Computed values

When Mg4Ga3B6 in No. 166 is calculated with r2SCAN, the formation energy is -0.14 eV per atom.